Computed values

## Co-Au compound CoAu3 in R-3m
DFT-PBEsol results
N(E) within ~0.2 eV of E_F: 0.850 states/eV per atom
avg. Fermi velocity v_F: 3.912 10⁵ m/s
spin polarisation near the Fermi level: -66.17 %
G_VRH: 33.76 GPa
modulus of elasticity (Hill average): 95.24 GPa
c11: 238.8 GPa

## SnGe2Si5 in Pmm2
GFN1-xTB (tight binding) results
lowest zone-center optical phonon frequency (negative if imaginary): 45.86 cm⁻¹

## beryllium mercury selenide (BeHg4Se5) in I-4, +2% biaxial strain in the (001) plane, other dimensions held
PET-OMAD-S (machine-learned potential) results
lowest zone-center optical phonon frequency (negative if imaginary): 25.10 cm⁻¹

## MgHgS2 in P-4m2
DFT-PBEsol results
remark: doubtful
relative permittivity ε_r (electronic contribution, averaged over directions): 6.443
average lattice thermal conductivity at room temperature: 2.972 W m-1 K-1
κ_ph(300 K) perpendicular to the c axis: 3.523 W m-1 K-1
κ_L along the c axis at room temperature: 1.872 W m-1 K-1
isotropic average of the lattice thermal conductivity tensor at room temperature in the absence of isotopic disorder: 3.010 W m-1 K-1
static refractive index n(0) averaged over directions: 2.538

## Cs2Au2HfSe3S in P1
mBJ results
remark: doubtful
harmonic mean of the directional hole effective masses: 0.764 mₑ

## Hf2Ni2AlSb in I-42d
SevenNet-l3i5 (machine-learned potential) results
K_0: 137 GPa

## Pd-Au-In compound Pd2AuIn4 in C2/m, +3% shear strain between [010] and [001]
MACE-MPA-0 (machine-learned potential) results
strain energy: 1.470 meV per atom
tangential stress: 0.697 GPa

## Zr-Cr-Fe compound Zr2CrFe3 in R-3m
DFT-HSE06 results
remark: not the ground state; doubtful
atomic volume: 16.7 A^3/atom

## SrLaIr4 in F-43m
DFT-PBEsol results
K_0: 181 GPa

## YFeB2O6 in R-3
r2SCAN+rVV10 results
remark: not the ground state
maximum atom-resolved spin moment: 4.133 Bohr magnetons

## PbZn4Te3Se2 in C2/m
DFT-r2SCAN results
mass per unit volume: 7.078 g/cm3
average nearest-neighbor distance ⟨d_NN⟩: 2.710 Å
cell parameter a: 13.60 Å
unit cell dimension b: 4.112 Å
c: 9.950 Å
conventional unit-cell parameter β: 121.6 deg

## ZrAlSb2 in Amm2
DFT-PBEsol results
K_0: 88 GPa

## Y-Au compound YAu2 in I4/mmm
rev-vdW-DF2 results
N(E) within ~0.2 eV of E_F: 0.361 states/eV per atom
avg. Fermi velocity v_F: 6.608 10⁵ m/s

## Hg2Mg4S3Se3 in P3m1
DFT-r2SCAN results
remark: without LO-TO splitting
highest-frequency Γ mode without LO–TO splitting: 385 cm⁻¹

## Ca-Y-Pd-Au compound CaYPd6Au4 in Immm
DFT-r2SCAN results
mass per unit volume: 11.44 g/cm3
average nearest-neighbor distance ⟨d_NN⟩: 2.771 Å
cell parameter a: 5.377 Å
unit cell dimension b: 9.017 Å
c: 9.313 Å
average distance between Ca and its 6 nearest neighbours: 3.116 Å

## Ca-Mg-In-Zn compound Ca2Mg3InZn4 in C222
r2SCAN+rVV10 results
remark: doubtful: it includes the strain energy of another functional's geometry
ΔE_f: -0.22 eV/atom

## LuAuSi in P63mc, on the lattice of LaAuSi
OFR2 results
calculated bandgap energy: 0.00 eV

## Mg2Zn3S3Te2 in R3m
DFT-HSE06 results
ΔE_f: -1.01 eV/atom

## KInS3 in Cmc21
PET-OMAD-S (machine-learned potential) results
ΔE_f: -0.47 eV/atom

## rubidium iridium oxide (Rb4IrO4) in C2/m
DFT-PBEsol results
atomic volume: 21.1 A^3/atom

## Mg-Cu-Al compound Mg4CuAl in I422
PET-OMat-S (machine-learned potential) results
highest Γ-point phonon frequency of the simulation cell: 314.1 cm⁻¹

## Re-Ag compound ReAg8 in I4/mmm
DFT-HSE06 results
N(E) within ~0.2 eV of E_F: 0.338 states/eV per atom
spin polarisation near the Fermi level: -47.32 %
maximum atom-resolved spin moment: 3.144 Bohr magnetons

## cadmium zinc sulfide (Cd5ZnS6) in P3m1
optB88-vdW results
calculated lowest direct bandgap: 1.208 eV

## Ti-Ir-Pd compound Ti6IrPd in I4/mmm
PET-OMat-S (machine-learned potential) results
G_VRH: 54.33 GPa
modulus of elasticity (Hill average): 144.0 GPa
c11: 211.5 GPa
c12: 93.67 GPa
c13: 113.6 GPa
c33: 175.4 GPa